| formula | space group | functional | lowest zone-centre optic mode frequency (negative when imaginary) [cm⁻¹] |
|---|---|---|---|
| EuCo₄As₃ | P4/mmm | PBEsol | 93.82 |